Simulation summary

Crystal; Symmetry; Case; Theory; Result
C4H5N3O2; P1; at 4.5 GPa; HSE06+D3(BJ); theoretical E_g 3.12 eV
MnAs2O6; P-31m; spins 120° spiral; GGA-PBEsol; magnetization M 0.00 Bohr magnetons per atom